Calculated properties

Formula; Symmetry; Case; Functional; Remark; Result
gas-phase ion-pair formation e⁻ + GaMe(nPr) → Ga(nPr)⁺ + CH3⁻ + e⁻; -; -; PBE0-D3(BJ)//ωB97X-D3(BJ); not checked against measurements; thermochemical threshold at 0 K 8.73 eV
Ir; Fm-3m; free-standing (100) slab, 0.77 nm thick,, slab of 4 atomic layers, ordered F adlayer (6.7 atoms/nm²) on the top surface; PBEsol on rescaled r²SCAN geometries; not checked against measurements; adsorption energy per F atom relative to ½ F2 (negative = bound, no ZPE) -2.72 eV
the gas-phase reaction Co(Me-amd)2 → Co(Me-amd)(CH3) + CH3NCNCH3; -; Me-amd: N,N'-dimethylacetamidinate; r²SCAN-D4//PBE0-D3(BJ); "the same calculation in ωB97M-V missed its lab check on main-group barriers; the saddle lies below the separated products; a ground state's spin is unsure; a bond opens before this saddle, over an unknown barrier"; one-step enthalpy of activation, 298 K 212.6 kJ/mol
low-density amorphous InGaZnO4 (4.75 g/cm³); -; In atom (bonded to 5 O at 2.02 to 2.22 Å), no defects, quench #7; r2SCAN; "such values missed their lab check, which had only other elements; a learned potential made the glass"; "¹¹⁵In NMR quadrupolar coupling parameter C_Q -212 MHz; electric-field-gradient (EFG) asymmetry η 0.38"
SiCH3 adsorbed on Si-terminated Mo3Si(110); -; -; RPBE//rev-vdW-DF2; the same calculation in rev-vdW-DF2 missed its lab check; formation energy E_f with respect to gaseous CH4, SiH4 and H2 -0.08 eV
Ca1 In1; Pm-3m; r2SCAN-relaxed structure; LAK + Boltzmann transport with a constant relaxation time; "the same calculation in r2SCAN missed its lab check on Hall coefficients for a constant mean free path; the lattice has imaginary phonons at 295 K in one or more functionals; the mean Hall coefficient's sign depends on the scattering that is assumed"; ordinary low-field Hall coefficient RH at 295 K (negative for electrons) -0.215 ×10⁻¹⁰ m³/C
ZnO:H (P6_3mc, N_H = 8.8×10²⁰ cm⁻³, substitutional on 2.08% of the O sublattice); -; ordered neutral dopants, r2SCAN lattice parameters of the pristine host, site symmetry 3m, spin-orbit coupling neglected; HSE06 on r²SCAN geometries; "this method missed its lab check; another form is close in energy, and other methods may prefer it"; "rigid-band optical mass m*_opt along c of the undoped crystal at matched electron density 0.408 m_e; optical effective mass for E ⊥ c (pure host, rigid bands, equal electron count) 0.425 m_e"
reaction Ru(dmbd)(CO)* → Ru(dmbd)* + CO* on Ru(0001); -; dmbd: 2,3-dimethylbutadiene; rev-vdW-DF2; this method puts whole depositions too far uphill; reaction energy with each species adsorbed separately -0.03 eV
4H-SiC; -; pair made of oxygen in an interstitial position and a carbon interstitial, 4H polytype, charge -1, spin 1/2, about Cs symmetry, nucleus: C with 1 C at 1.41 Å and 2 Si at 1.76 to 1.82 Å, part of the defect and with the most spin; r²SCAN on HSE06 geometries; -; Voronoi spin population of the atom 0.577 electrons
aqueous cleavage of the Ge-Ge bond of GeH2(GeH3)-GeH3 (a cluster model of germanium) by water (helped by F⁻); -; 1 M etchant, +3 explicit H2O, direct reaction, no adduct formed; B3LYP-D4/C-PCM; "this method missed its lab check; ωB97M-V's barriers for Ge and SiGe are far above those from measured etch rates"; free energy rise between the two structures that determine the ωB97M-V barrier (25 °C) 154.3 kJ/mol
gas-phase reaction SeH(vinyl) → SeH + vinyl; -; -; a collision-limit estimate on ωB97M(2)//PBE0-D3(BJ); not checked against measurements; "upper-limit estimate of log10(k∞ / s⁻¹) at T = 200 °C -16.5; upper-limit estimate of log10(k∞ / s⁻¹) at T = 300 °C -10.5; upper-limit estimate of log10(k∞ / s⁻¹) at T = 400 °C -6.3"
Lu1 Sn2; Cmcm; r2SCAN-optimized geometry with lattice parameters c < a < b; HSE06; -; "a-axis ρ₀λ figure of merit in the constant-mean-free-path approximation 16.1 ×10⁻¹⁶ Ω m²; product of bulk resistivity and electron mean free path for current along b, with constant mean free path 19.1 ×10⁻¹⁶ Ω m²; resistivity–mean free path product for transport along c, constant-λ approximation 11.6 ×10⁻¹⁶ Ω m²; resistivity scaling figure of merit ρλ (constant-λ approximation, from orientation-averaged σ) 15.0 ×10⁻¹⁶ Ω m²"
alpha-quartz SiO2; P3221; pair made of a germanium-on-silicon substitution and a boron-on-silicon substitution, charge +1, spin 1, about C1 symmetry, nucleus: O with 1 B at 1.41 Å and 1 Si at 1.66 Å, 2.2 Å from the atom with the most spin; HSE06; HSE06, which gave the structure, may spread the hole too far; p-orbital spin population in the atom's PAW sphere 0.290 electrons
gas-phase dissociation AlMeBr2⁻ → AlMeBr + Br⁻; -; -; ωB97M-V//ωB97X-D3(BJ); not checked against measurements; fragmentation energy at 0 K 2.01 eV
unpassivated silicon (100) in the p(2×2) tilted-dimer structure; -; "C atom (in C5MoO5; bonded to O and Mo; one of 5 alike) of reacted Mo(CO)6 (split into C5MoO5 (on Si) and CO (on Si)), 0.85 nm⁻² coverage"; r²SCAN on r²SCAN+rVV10 geometries; "other products may be lower; less sure, as electrons probably drifted into a level that the hole pulls down"; "Q_Bader of C (final state, incl. core-hole charge) 0.31 e; screening electrons gained by the adsorbate with the core hole (Bader count, which overstates charge transfer) 0.34"
initially bare monoclinic HfO2(-111), after adsorbing 10.7 HBr per nm²; -; 1.31 nm² cell; r²SCAN+rVV10; a rebuilt layer, which a real surface needn't reach; "q_Br from Bader charge analysis, averaged over added Br with 1 Hf in the first coordination shell -0.65 e; average Br-Hf distance for added Br with 1 bonded Hf neighbors 2.761 angstrom"